Simulation summary

LuSn2NbO6 (R3), neutral Nb vacancy by r²SCAN (remark: unsure) → vacancy-induced Δμ_tot 0.00 μB
YIn5(BO3)6 (P-3), neutral O vacancy by r²SCAN → vacancy-induced Δμ_tot 0.00 μB
gadolinium aluminum garnet (GAG), neutral vacant O site (Va_O) by r²SCAN → vacancy-induced Δμ_tot 0.00 μB
MgHf5N6 (C2/m), neutral vacant N site (Va_N) by r²SCAN → vacancy-induced Δμ_tot 0.00 μB
CaVO2 (R-3m), neutral vacant vanadium site (Va_V) by r2SCAN+U → vacancy-induced Δμ_tot 1 μB
Li17Zr9N17 (P3m1), neutral vacant N site (Va_N) by r²SCAN → vacancy-induced Δμ_tot 1 μB
WMo2Ni3Pd3 (Pbcm), neutral vacant Ni site (Va_Ni) by r²SCAN → vacancy-induced Δμ_tot 0.00 μB
SiC (P-3m1), neutral Si vacancy by r²SCAN → vacancy-induced Δμ_tot 0.44 μB
Bi4Co6O19 (I23), neutral vacant O site (Va_O) by r²SCAN → vacancy-induced Δμ_tot -1.98 μB
K4Be3O5 (C2/c), neutral vacant Be site (Va_Be) by r²SCAN → vacancy-induced Δμ_tot 0.00 μB
Mg7Be16N15 (C2/m), neutral vacant N site (Va_N) by r²SCAN → vacancy-induced Δμ_tot 1 μB